Formula, Space group, Case, Theory, Remark, Energy of formation [eV]
orthorhombic TiW, Pmmn, "neutral W monovacancy (next to 4 Ti and 4 W), 32-atom supercell, Ti-rich conditions", HSE06, doubtful: it includes the strain energy of another functional's geometry, 2.63
orthorhombic Ge3Si, Pmmn, "neutral Si monovacancy, 32-atom supercell, Si-rich conditions", PBEsol, -, 2.63
monoclinic Tl3SCl, C2/m, "neutral Tl monovacancy (next to 3 Cl and 1 S), 30-atom host supercell, chemical potentials taken from the elemental phases", rVV10, -, 1.02
rhombohedral InAl2P3, R3, "neutral P monovacancy (site 3 of 4), 48-atom host supercell, chemical potentials taken from the elemental phases", LDA, doubtful: it includes the strain energy of another functional's geometry, 4.02
orthorhombic Ga2AlSb3, Pmm2, "neutral Ga antisite on the Sb site (site 1 of 4), 24-atom host supercell, chemical potentials taken from the elemental phases", r²SCAN, -, 1.68
LuCu2Si2, I4/mmm, "neutral Cu-on-Si antisite, 25-atom cell, from the pure elements", PET-OMAD-S (machine-learned potential), -, 1.06
Ti5Co3, P63/mcm, "neutral Ti-on-Co antisite, 32-atom cell, Co-rich", r²SCAN, -, 1.78
triclinic AgHg2I5, P1, "neutral interstitial I, 32-atom host supercell, chemical potentials taken from the elemental phases", optB88-vdW, doubtful: it includes the strain energy of another functional's geometry, -0.80
ScTi4Rh5, P4/mmm, "neutral Ti vacancy (14-fold site), 40-atom cell, from the pure elements", HSE06, doubtful: it includes the strain energy of another functional's geometry, 1.60
tetragonal TiRh4Zn2Al, P4/mmm, "neutral Ti monovacancy, 32-atom host supercell, chemical potentials taken from the elemental phases", HSE06, doubtful: it includes the strain energy of another functional's geometry, 5.08
SrLaPt2P2, P63/mmc, "neutral O interstitial, 36-atom cell, from the pure elements", r²SCAN, -, -2.92
monoclinic In5GaPSb5, Cm, "neutral In monovacancy (site 1 of 5), 36-atom host supercell, chemical potentials taken from the elemental phases", HSE06, doubtful: it includes the strain energy of another functional's geometry, 3.10
hexagonal Mg7Ga4, P-6m2, "neutral interstitial Mg, 33-atom supercell, Mg-rich conditions", r2SCAN+SOC, doubtful: it includes the strain energy of another functional's geometry, 0.64
orthorhombic GeSi2, Pmna, "neutral Si monovacancy (next to 1 Ge and 3 Si), 24-atom supercell, Si-rich conditions", r²SCAN, -, 2.90
In8P5As2Sb, Amm2, "neutral Sb-on-In antisite (site 2 of 4), 32-atom cell, from the pure elements", LDA, doubtful: it includes the strain energy of another functional's geometry, 1.37
cubic CdPo, F-43m, "neutral Po antisite on the Cd site, 32-atom supercell, Cd-rich conditions", HSE06, doubtful: it includes the strain energy of another functional's geometry, 3.45
tetragonal MgIn2Se4, P-42m, "neutral Cu in an interstitial position, 28-atom host supercell, chemical potentials taken from the elemental phases", WC, doubtful: it includes the strain energy of another functional's geometry, 0.56
cubic SrNiO3, -, "neutral Ni monovacancy, 40-atom host supercell, chemical potentials taken from the elemental phases", HSE06, doubtful: it includes the strain energy of another functional's geometry, 7.34
rhombohedral Sn3P4, R-3m, "neutral P monovacancy (site 2 of 2), 28-atom supercell, Sn-rich conditions", r²SCAN, -, 0.43
monoclinic Ag3PtF7, Cm, "neutral interstitial Pt, 33-atom host supercell, chemical potentials taken from the elemental phases", HSE06, doubtful: it includes the strain energy of another functional's geometry, 2.02
Y2C electride, R-3m, "neutral C vacancy, 36-atom cell, C-rich", r²SCAN, -, 1.68
LaPtSn, P31m, "neutral Pt vacancy (next to 3 La and 6 Sn), 27-atom cell, from the pure elements", PBEsol, -, 2.33
AlAsSe3, C2/m, "neutral Se vacancy (next to 2 As), 30-atom cell, from the pure elements", HSE06+D3(BJ), doubtful: it includes the strain energy of another functional's geometry, 1.97
monoclinic Sc4GeCBi, P21/m, "neutral C monovacancy, 28-atom host supercell, chemical potentials taken from the elemental phases", rev-vdW-DF2, doubtful: it includes the strain energy of another functional's geometry, 2.29